First-principles data

formula & space group & case & experiment & theory & remark & result \\
\hline
In$_{4}$Ga$_{4}$SSe$_{7}$ & Cm, No. 8 & $\mathrm{Sn_{Ga}}$ (site 1 of 4), site fraction 1/8 & - & r²SCAN & doubtful & theoretical widest gap near the Fermi level 0.402 eV \\
NiTa$_{2}$S$_{6}$ & C2/m, No. 12 & - & - & r2SCAN+rVV10 & doubtful: it includes the strain energy of another functional's geometry & formation energy -1.06 eV per atom \\
Pd5Sn & R32 & - & - & r²SCAN & - & density of states within about 0.4 eV of the Fermi level 0.676 states/eV per atom \\
La2Pt3Sn & P63/mmc & Sb substituting for Sn, 1 in 6 & - & HSE & doubtful: it includes the strain energy of another functional's geometry & substitution energy -0.80 eV \\
Ga$_{7}$As$_{6}$Sb & Cm, No. 8 & neutral $\mathrm{v_{Ga}}$ (site 2 of 7), 42-atom supercell & - & HSE & doubtful: the step to a band edge, which was taken from another method's bands, may not hold here & theoretical gap between filled and empty levels 0.000 eV \\
Ta$_{4}$W$_{3}$Mo$_{4}$ & C2/m, No. 12 & (100) surface, film 14.3 angstroms in thickness & - & EAM (force field) & - & surface energy 2.66 J/m² \\
Mg2GeSi2O8 & C2/m & (001) surface, 7.6 Å film & - & HSE & - & theoretical band gap 4.04 eV \\
CaLaPd$_{4}$Ga$_{2}$ & - & film with its surfaces parallel to the (11-20) planes, thickness of about 9 Å, with substitution of the outermost Ca by Ba & - & vdW-DF-cx & - & work function 2.70 eV \\
thortveitite-type Sc$_{2}$Ge$_{2}$O$_{7}$ & C2/m, No. 12 & $\mathrm{Ce_{Sc}}$, site fraction 1/6 & - & r²SCAN & - & net spin moment of the cell 1.001 μB; largest spin moment on one atom 0.972 μB \\
thortveitite-type Ca$_{2}$As$_{2}$O$_{7}$ & C2/m, No. 12 & (110) surface, film 16.6 angstroms in thickness & - & r²SCAN & doubtful: the cells may differ in a second way, such as a distortion that only some of them made, so their differences needn't come from the stated change & electron affinity 2.42 eV \\
wurtz-stannite AgCd$_{2}$GaS$_{4}$ & - & $\mathrm{Au_{Ag}}$, site fraction 1/4 & undoped AgCd2GaS4 (orthorhombic, Pmn21): optical gap = 2.15 eV (300 K) & HSE12s & - & theoretical widest gap near the Fermi level 2.371 eV; theoretical gap between filled and empty levels 2.371 eV \\
Mg2Sc2Ir4B & I4/mmm & (101) surface, 4.7 Å film & - & r²SCAN & - & density of states within about 0.2 eV of the Fermi level 0.514 states/eV per atom \\
Sc$_{2}$SbBi & P6$_{3}$/mmc, No. 194 & - & - & MACE-MPA-0 (machine-learned potential) & - & shear modulus (Hill average) 35.70 GPa; Young's modulus (Hill average) 90.15 GPa; elastic constant C11 98.20 GPa; elastic constant C12 37.05 GPa; elastic constant C13 50.30 GPa; elastic constant C33 99.22 GPa \\
SrFe2NAs & Cmcm & (100) surface, 5.8 Å film & - & r²SCAN & doubtful & work function 3.72 eV \\
ordered W$_{0.5}$Mo$_{0.5}$Pd$_{2}$ & P4/mmm, No. 123 & $\mathrm{Nb_{W}}$, site fraction 1/9 & - & GGA-PBEsol & - & density of states within about 0.4 eV of the Fermi level 0.735 states/eV per atom \\
Cr$_{2}$Ir & Fd-3m, No. 227 & neutral $\mathrm{O_{i}}$, 24-atom host supercell, Ir-rich regime & - & HSE & doubtful: it includes the strain energy of another functional's geometry & formation energy 1.20 eV \\
ordered In$_{0.4}$Al$_{0.6}$P & R3m, No. 160 & (11-20) surface, film 4.0 angstroms in thickness & - & r²SCAN & - & mean distance to the nearest neighbour 2.346 Å; distance between the film's outermost nuclei 2.734 Å; shortest distance between two atoms 2.277 Å \\
Hf2ZrTi5N8 & R3m & - & - & vdW-DF2 & doubtful: it includes the strain energy of another functional's geometry & formation energy -1.85 eV per atom \\
Cu$_{4}$PtAg$_{4}$ & I4/mmm, No. 139 & - & - & EAM (force field) & - & volume 14.7 Å³ per atom \\
LuScNb$_{2}$O$_{8}$ & P2, No. 3 & - & - & SevenNet-0 (machine-learned potential) & - & bulk modulus 145 GPa \\
La8Ir3RhAu3 & R-3m & neutral La vacancy (6-fold site), 30-atom cell & - & MS0 & - & density of states within about 0.4 eV of the Fermi level 0.572 states/eV per atom \\
AgSn4Sb5 & I4/mmm & (100) surface, 8.5 Å film & - & r²SCAN & - & mean distance to the nearest neighbour 2.863 Å; distance between the film's outermost nuclei 8.885 Å; shortest distance between two atoms 2.681 Å \\
EuHg & Pm-3m, No. 221 & (110) surface, film 10.7 angstroms in thickness & - & HISS & doubtful: it includes the strain energy of another functional's geometry & surface energy 0.55 J/m² \\
Y$_{3}$RuIn$_{3}$Ge$_{2}$ & P-62m, No. 189 & (10-10) surface, film 12.5 angstroms in thickness & - & MS0 & - & density of states within about 0.2 eV of the Fermi level 0.508 states/eV per atom \\
ordered Sr$_{0.5}$Ca$_{1.5}$Ge & Pmc2$_{1}$, No. 26 & (110) surface, film 4.3 angstroms in thickness & - & r²SCAN & - & mean distance to the nearest neighbour 3.019 Å; distance between the film's outermost nuclei 3.053 Å; shortest distance between two atoms 2.994 Å \\
HfAgZn & I4mm, No. 107 & neutral $\mathrm{H_{i}}$, 27-atom host supercell, chemical potentials taken from the elemental phases & - & GGA-PBEsol & - & formation energy -0.41 eV \\
IrCoGa$_{2}$ & Fm-3m, No. 225 & neutral $\mathrm{Ir_{Ga}}$, 32-atom supercell & - & r²SCAN & - & mean outward shift of the defect site's first shell of neighbours 0.021 Å; largest shift of a host atom 0.048 Å \\
Ba2Au2Sn & Immm & (100) surface, 9.5 Å film & - & SevenNet-0 (machine-learned potential) & - & surface energy 0.38 J/m² \\
Sr2Ir2GaSi & P4mm & - & - & BEEF-vdW & - & volume 23.6 Å³ per atom \\
CrPd$_{4}$Au$_{4}$ & I4/mmm, No. 139 & (100) surface, film 8.4 angstroms in thickness & - & HSEsol & not the ground state & net magnetic moment 0.44 μB per atom \\
TaWMo$_{3}$ & Cm, No. 8 & (010) surface, film 6.7 angstroms in thickness & - & GGA-PBEsol & - & work function 4.79 eV \\
PdNi & - & (001) film, about 9 Å thick ({311} on the underlying cubic axes) & - & LDA & - & work function 5.28 eV \\